Computed values

Q: What does HSE06 ΔSCF give for an O atom (bonded to 1 Si at 1.56 Å and 1 Hf at 2.00 Å with an angle of 126°; 4.0 Å from the defect's centre; 0.1 Å into the amorphous HfO2 from the SiO2/HfO2 interface nearest the channel's upper face) at an O vacancy (charge 0; 3.5 Å into the amorphous HfO2 from the SiO2/HfO2 interface nearest the channel's upper face) in a stack of HfO2/SiO2 bilayer on (001) silicon (remark: atoms' shifts narrowly missed their lab check; one small model of the interface)?
A: The defect-induced shift in the O 1s binding energy of the same atom is -0.04 eV.

Q: What does r2SCAN ΔSCF on HSE06 geometries give for an O atom (bonded to 2 Ge at 1.74 to 1.75 Å with an angle of 135°; 2.6 Å from the defect's centre; 2.8 Å into the amorphous GeO2 from the interface) at an O vacancy (charge 0; 2.6 Å into the amorphous GeO2 from the interface) in a stack of GeO2 layer on the (001) surface of germanium (remark: atoms' shifts narrowly missed their lab check; one small model of the interface)?
A: The O 1s core-level shift with respect to the mean binding energy in the interior of a-GeO2 without the defect is -0.19 eV.